At the r2SCAN on r2SCAN+rVV10 geometries level, one Ar atom in Ta3N5 glass (remark: not checked against measurements; a learned potential made the glass; in some cells a lower path may be missing, or what the saddle joins is unconfirmed, or the barrier is only a lower bound for its path, or counted from a lower form of the glass) shows a barrier to diffusion (highest point of the easiest path through the glass, relative to the lowest site, median over 5 cells) of 4.70 eV.

According to r2SCAN on r2SCAN+rVV10 geometries, one He atom in Hf2Si2O5N2 glass (remark: not checked against measurements; a learned potential made the glass; in some cells a structure isn't fully relaxed) has a barrier to diffusion (highest point of the easiest path through the glass, relative to the lowest site, median over 5 cells) of 0.86 eV.

According to rev-vdW-DF2 on r2SCAN+rVV10 geometries, one HCl molecule in amorphous GeSe2 (remark: not checked against measurements; a learned potential made the glass; in some cells the gas only turns or shifts at the saddle, or the barrier is only a lower bound for its path, or a lower path may be missing, or counted from a lower form of the glass, or the top is approximate, as no saddle converged, or one of the path's saddles is unconfirmed, so the barrier may be too low) has a barrier to diffusion (highest point of the easiest path through the glass, relative to the lowest site, median over 5 cells) of 0.92 eV.